First-principles data

According to RPBE, F at the coherent interface of W(001) with TiN(001) (one solute atom per 0.80 nm², matched at 1:1 surface cells, rotated by 0°, TiN strained by 5.9% and 5.9%) (remark: the same calculation in r2SCAN missed its lab check; an idealized interface, with no sites tried inside the TiN; a lower, rearranged form isn't counted) has a change in ideal work of separation per segregant atom, Rice-Wang thermodynamic model, segregant on the TiN fracture surface (negative if embrittling) of -4.98 eV.
At the RPBE level, W-for-Si substitution at the Σ11 (113)[11̄0] symmetric tilt grain boundary in cubic fluorite-type CoSi₂ (1 solute atom per 0.94 nm²) (remark: not checked against measurements; the fracture surfaces are metastable) shows a change in ideal work of separation per segregant atom, Rice-Wang thermodynamic model, segregant remaining at its as-fractured site (negative if embrittling) of 0.70 eV.
At the DFT-r2SCAN level, Cl at the Cu(111)/TiN(111) coincidence interface with Ti-terminated TiN (0.66 nm² of interface per solute atom, surface cell ratio 4:3, relative rotation 30°, residual TiN strain -2.4% / -2.4%) (remark: this method missed its lab check; an idealized interface, with no sites tried inside the TiN; the conductor would break within itself first) shows a change in ideal work of separation per segregant atom, Rice-Wang thermodynamic model, segregant on the TiN fracture surface (negative if embrittling) of -4.41 eV and a change in Griffith work of interfacial separation due to the solute, per unit area, solute on the TiN free surface after cleavage of -1.06 J m⁻².
According to DFT-r2SCAN, the Σ3 (112)[11̄0] symmetric tilt CSL boundary in CsCl-type RhAl with Rh substituted by Cl (1 solute atom per 0.87 nm²) (remark: not checked against measurements) has a Δ(2γ_int) per solute atom in the Rice-Wang model, solute at its most stable site on either fracture surface (negative = embrittling) of -4.81 eV, a work of separation with solute minus that without, per area (solute at the most stable site of either fracture surface) of -0.89 J m⁻² and a free surface segregation energy E_seg (bulk RhAl substitutional reference, solute in its lowest-energy site on either fracture surface, exothermic negative) of -6.49 eV.
At the DFT-PBEsol level, interstitial N at the coincidence interface of B20 CoSi(001) with N-terminated TiN(111) (one solute atom per 1.15 nm², matched at 6:15 surface cells, rotated by 0°, TiN strained by 1.5% and -2.4%) (remark: the same calculation in r2SCAN missed its lab check; an idealized interface, with no sites tried inside the TiN; the interface was relaxed in a higher electronic state) shows a change in ideal work of separation per segregant atom, Rice-Wang thermodynamic model, segregant on the TiN fracture surface (negative if embrittling) of 0.14 eV.
At the DFT-PBEsol level, Mn segregated at the Σ9 (114)[11̄0] symmetric tilt grain boundary in bcc Mo (1 solute atom per 0.84 nm²) (remark: only its sign in r2SCAN was checked against measurements) shows a change in ideal work of separation per segregant atom, Rice-Wang thermodynamic model, segregant remaining at its as-fractured site (negative if embrittling) of 0.49 eV.
At the DFT-PBEsol level, Mn substituting for Co at the coincidence interface of Si-terminated CoSi2(111) with β-Si3N4(0001) (one solute atom per 0.49 nm², matched at 4:1 surface cells, rotated by 0°, Si3N4 strained by -1.2% and -1.2%) (remark: the same calculation in r2SCAN missed its lab check; an idealized interface, with no sites tried inside the Si3N4; the fracture surfaces are metastable) shows a change in ideal work of separation per segregant atom, Rice-Wang thermodynamic model, segregant on the CoSi₂ fracture surface (negative if embrittling) of 0.39 eV.
At the RPBE level, interstitial N at a Σ5 (310)[001] symmetric tilt grain boundary in Cu3Au-structured Al₃Sc (1 solute atom per 1.06 nm²) (remark: not checked against measurements) shows a Δ(2γ_int) per solute atom in the Rice-Wang model, solute at its most stable site on either fracture surface (negative = embrittling) of -0.13 eV.
According to DFT-PBEsol, the Al₃Sc(111)/Ti-terminated TiN(111) coincidence interface with an interstitial N atom (0.87 nm² of interface per solute atom, surface cell ratio 1:4, relative rotation 0°, residual TiN strain -3.4% / -3.4%) (remark: the same calculation in r2SCAN missed its lab check; an idealized interface, with no sites tried inside the TiN; the conductor would break within itself first) has a change in ideal work of separation per segregant atom, Rice-Wang thermodynamic model, segregant on the Al₃Sc fracture surface (negative if embrittling) of 0.55 eV.
At the DFT-PBEsol level, Si-for-Rh substitution at the coincidence-site-lattice interface of RhAl(110) with O-terminated α-quartz SiO₂(0001) (1.25 nm² of interface per solute atom, surface cell ratio 10:6, relative rotation 0°, residual SiO₂ strain 0.9% / -1.1%) (remark: the same calculation in r2SCAN missed its lab check; an idealized interface, with no sites tried inside the SiO2; the partner has distorted; the conductor would break within itself first; the fracture surfaces are metastable; the bare oxygen-rich face may have a lower form) shows a change in ideal work of separation per segregant atom, Rice-Wang thermodynamic model, segregant on the RhAl fracture surface (negative if embrittling) of 1.24 eV.
According to DFT-r2SCAN, tungsten at the coincidence-lattice interface of molybdenum (110) with the nitrogen-terminated (0001) face of WC-type TaN (1.05 nm² of interface per solute atom, surface cell ratio 15:14, relative rotation 0.4°, residual TaN strain 1.4% / -0.7%) (remark: this method missed its lab check; an idealized interface, with no sites tried inside the TaN; may not be fully relaxed; the fracture surfaces are metastable) has a free-surface minus interface segregation energy per solute atom (Rice-Wang, negative = embrittling), with the solute on the Mo fracture surface of 0.01 eV and a work of separation with solute minus that without, per area (solute on the Mo side of the fracture) of 0.00 J m⁻².
According to DFT-r2SCAN, N interstitial solute at the Sigma 3 (112) symmetric tilt grain boundary with [11̄0] tilt axis in CsCl-type NiAl (1 solute atom per 0.80 nm²) (remark: not checked against measurements) has a Δ(2γ_int) per solute atom in the Rice-Wang model, solute at its most stable site on either fracture surface (negative = embrittling) of -1.11 eV, a work of separation with solute minus that without, per area (solute at the most stable site of either fracture surface) of -0.22 J m⁻² and a fracture-surface segregation energy, lowest over the sites of both surfaces, relative to interstitial solute in bulk NiAl (negative = attractive) of -1.79 eV.
According to DFT-r2SCAN, S-for-Si substitution at the B20 CoSi(001)//O-terminated α-quartz SiO₂(0001) coincidence interface (1.54 nm² of interface per solute atom, surface cell ratio 8:7, relative rotation 0°, residual SiO₂ strain 2.9% / 1.8%) (remark: this method missed its lab check; an idealized interface, with no sites tried inside the SiO2; the partner has distorted; the host has moments that may be an artifact; the interface was relaxed in a higher electronic state; the conductor would break within itself first; the fracture surfaces are metastable; the bare oxygen-rich face may have a lower form) has a change in ideal work of separation per segregant atom, Rice-Wang thermodynamic model, segregant on the CoSi fracture surface (negative if embrittling) of -1.55 eV and a change in Griffith work of interfacial separation due to the solute, per unit area, solute on the CoSi free surface after cleavage of -0.16 J m⁻².
According to RPBE, boron incorporated interstitially at the coincidence phase boundary between Si-terminated, (111)-oriented CoSi₂ and (0001)-oriented titanium (A = 0.86 nm² per solute, coincidence lattice of 7:12 surface meshes, azimuthal rotation 10.9°, Ti strained by -2.2% and -2.2%) (remark: the same calculation in r2SCAN missed its lab check; an idealized interface, with no sites tried inside the Ti; the partner has distorted; the fracture surfaces are metastable; the interface was relaxed in a higher electronic state; the conductor would break within itself first) has a change in ideal work of separation per segregant atom, Rice-Wang thermodynamic model, segregant on the CoSi₂ fracture surface (negative if embrittling) of 1.48 eV.
At the DFT-PBEsol level, Si-site B at the coincidence heterointerface of CoSi₂(111) (Si termination) with TaN(0001) (WC prototype, N termination) (0.86 nm² of interface per solute atom, surface cell ratio 7:12, relative rotation 10.9°, residual TaN strain -2.2% / -2.2%) (remark: the same calculation in r2SCAN missed its lab check; an idealized interface, with no sites tried inside the TaN; a lower structure may exist; the clean interface may be only metastable; the conductor would break within itself first; the fracture surfaces are metastable) shows a change in ideal work of separation per segregant atom, Rice-Wang thermodynamic model, segregant on the TaN fracture surface (negative if embrittling) of -1.10 eV.
According to DFT-PBEsol, interstitial N at the Σ5 (310)[001] symmetric tilt grain boundary in θ-CuAl2 (one solute atom per 0.91 nm²) (remark: not checked against measurements) has a change in ideal work of separation per segregant atom, Rice-Wang thermodynamic model, segregant remaining at its as-fractured site (negative if embrittling) of -0.29 eV.